1. In$_2$Se$_3$ (space group P6$_3$mc, No. 186): r2SCAN energy of formation -0.66 eV/atom; vs observed: In2Se3 (hexagonal): formation enthalpy = -326 kJ/mol
2. Pa$_2$BeB$_{10}$ (space group Cmmm, No. 65): r2SCAN, harmonic lowest optical phonon at Γ (negative if imaginary) by r2SCAN 104 cm⁻¹, highest phonon at Γ without the LO shift by r2SCAN 1286 cm⁻¹, lowest phonon among the waves that double the cell (negative if imaginary) by r2SCAN 82 cm⁻¹, most imaginary phonon (negative, or 0 if there is none) by r2SCAN 0 cm⁻¹, top of the phonon spectrum by r2SCAN 1286 cm⁻¹, mean phonon frequency by r2SCAN 569 cm⁻¹
3. Mg$_2$FeF$_6$ (space group P4$_2$/mnm, No. 136), temperature: 300: r2SCAN+U share of the heat-carrying phonons' scattering that is by four-phonon collisions at 300 K by the Boltzmann equation in r2SCAN+U 9.4 %, free path beyond which half of the heat is carried at 300 K by the Boltzmann equation in r2SCAN+U 20.9 nm
4. BaHfP$_2$ (space group R-3m, No. 166): HSE06 calculated band gap 0.00 eV
5. SrLaBi$_2$S$_4$F$_2$ (space group P4mm, No. 99): r2SCAN volume 22.3 Å³/atom
6. CrTi$_2$V$_2$O$_8$ (space group P1, No. 1): r2SCAN+U with the gap of HSE06, with independent particles film's extinction coefficient k at 193 nm 1.04, film's refractive index n at 193 nm 2.39
7. CrFe$_3$Si$_4$ (space group P2$_1$, No. 4): r2SCAN+DMFT at 600 K with a fixed double counting, paramagnetic, with an assumed rate for phonons resistivity at 600 K by DMFT 277 μΩ cm
8. Mg$_4$SnGeS$_6$ (space group P-3m1, No. 164), carriers: holes, per-atom: 0.1: r2SCAN superconducting temperature with 0.1 holes per atom in r2SCAN 12.3 K, superconducting temperature by anisotropic theory with 0.1 holes per atom in r2SCAN 12.9 K, electron-phonon coupling λ with 0.1 holes per atom in r2SCAN 1.04, logarithmic mean energy of the phonons that couple with 0.1 holes per atom in r2SCAN 14.1 meV
9. Ta$_3$B$_2$ (space group Cmmm, No. 65): r2SCAN bulk modulus 276 GPa
10. AgZn$_3$AuO$_5$ (space group Cm, No. 8), temperature: 300: r2SCAN lattice thermal conductivity along c at 300 K by the Boltzmann equation in r2SCAN 7.32 W/(m K)
11. Ti$_2$MoCu (space group P4/mmm, No. 123), (110) slab: r2SCAN surface energy 2.18 J/m2
12. wurtzite InSb (space group P63mc), temperature: 300: r2SCAN+rVV10 lattice thermal conductivity along c at 300 K by the Boltzmann equation in r2SCAN 11.20 W/(m K); vs observed: InSb (F-43m): thermal conductivity = 18 W/(m K) (1e+17 carriers per cm³, 273 K, n-type)
13. Cs₂RbGaOS₂ (011) (space group P2₁/c): r2SCAN surface energy 0.20 J/m2
14. TiW$_6$Re$_3$ (space group P4/mmm, No. 123): PBEsol energy of formation -0.10 eV/atom
15. TcAlSi (space group P4/nmm, No. 129), (110) slab: r2SCAN surface energy 2.21 J/m2
16. Co7ZnB4 (space group Cmmm): r2SCAN density 8.21 g/cm³, energy above competing phases 81 meV/atom, cohesive energy 5.06 eV/atom, states at Fermi level 0.55 per eV per atom